First-principles data

At the optB88-vdW level, GeSi6C7 [R3m] shows a formation energy of 0.7 eV/atom.
At the GGA-PBEsol level, Li2CrSe2 (lithium chromium selenide) [P-4m2] shows a formation energy of -0.7 eV/atom.
According to GGA-PBE, Nb6Co11B5 (niobium cobalt boride) [C2/m] has a formation energy of -0.2 eV/atom.
At the r²SCAN level, In2Ga3Sb5 (indium gallium antimonide) [R3m] (remark: doubtful: it includes the strain energy of another functional's geometry) shows a formation energy of -0.2 eV/atom.
According to GGA-PBEsol, HfTi intermetallic [C2] has a formation energy of 0.0 eV/atom.
According to MACE-MPA-0 (machine-learned potential), Hf4Zr2CP5 [Cm] has a formation energy of -1.2 eV/atom.
At the GGA-PBE level, Hg4S2SeTe [P3m1] shows a formation energy of -0.2 eV/atom.
At the GGA-PBE level, OsSnS (osmium tin sulfide) [Pmn21] shows a formation energy of -0.2 eV/atom.
At the r²SCAN level, LiLaNb2O7 [I-4m2] shows a formation energy of -3.1 eV/atom.
At the GGA-PBE level, AgCuSnBi intermetallic [Pmm2] shows a formation energy of 0.1 eV/atom.
At the r²SCAN level, NaBaHfBiO6 [P4/nmm] shows a formation energy of -2.5 eV/atom.
At the DFT-LDA level, Mo4S5Se3 [Pm] (Pm order with 35% unlike pairs) shows a formation energy of -0.9 eV/atom.
At the GGA-PBE level, Ag2CuClBr2 [P3m1] shows a formation energy of -0.3 eV/atom.
According to PBE+D3(BJ), WMoS4 (tungsten molybdenum sulfide) [Pm] has a formation energy of -0.8 eV/atom.
According to MACE-MPA-0 (machine-learned potential), GeLu3N3O2 [Fmm2] has a formation energy of -1.9 eV/atom.
At the SevenNet-l3i5 (machine-learned potential) level, EuGeN2 [P3m1] (remark: doubtful: it relaxed to a cell whose proportions differ from the given one's by over 8%) shows a formation energy of -0.3 eV/atom.
According to PBE+U, MgFeCo4O8 [I-4m2] has a formation energy of -1.6 eV/atom.
Experiment gives SrF2 (Fm-3m) a formation enthalpy of -289 kcal/mol (298 K). According to GGA-PBEsol, SrF2 [Pnma] has a formation energy of -3.9 eV/atom.
At the SevenNet-0 (machine-learned potential) level, Mg2Cd2Zn3O7 (magnesium cadmium zinc oxide) [R3m] shows a formation energy of -1.6 eV/atom.
At the GGA-PBE level, AuCuIn2 intermetallic [P-3m1] shows a formation energy of -0.1 eV/atom.
As measured, Pd2Si (P-62m) has a formation enthalpy of -240 kJ/mol (298 K). At the DFT-LDA level, Pd2Si (palladium silicide) [I4/mmm] shows a formation energy of -0.7 eV/atom.
At the GGA-PBE level, MgZnSnSe4 [C2/m] shows a formation energy of -0.6 eV/atom.
According to GGA-PBE, Ta2NbPS10 [Pmm2] (remark: doubtful: it includes the strain energy of another functional's geometry) has a formation energy of -0.4 eV/atom.
According to GGA-PBE, Hf3VB4 (hafnium vanadium boride) [Pm] has a formation energy of -0.7 eV/atom.
According to GGA-PBEsol, Ca2InO6Sb [P4/mmm] has a formation energy of -2.1 eV/atom.
According to MS2, SrGa3 [Pm-3m] (remark: doubtful: it includes the strain energy of another functional's geometry) has a formation energy of -0.2 eV/atom.
At the GGA-PBE level, HgPbF6 (mercury lead fluoride) [P4/mmm] (remark: doubtful: it includes the strain energy of another functional's geometry) shows a formation energy of -1.7 eV/atom.
According to rVV10, PdTaNbSe6 (palladium tantalum niobium selenide) [Cm] has a formation energy of -0.6 eV/atom.
According to r2SCAN+rVV10, W3MoTe8 [P-6m2] has a formation energy of -0.1 eV/atom.
According to SCAN, LuIn3 intermetallic [Pm-3m] (remark: doubtful: it includes the strain energy of another functional's geometry) has a formation energy of -0.5 eV/atom.
According to GGA-PBE, Ba3HfTi2O9 (barium hafnium titanium oxide) [P4mm] has a formation energy of -3.2 eV/atom.
At the SevenNet-l3i5 (machine-learned potential) level, Mg2CdO3 (magnesium cadmium oxide) [Immm] shows a formation energy of -2.1 eV/atom.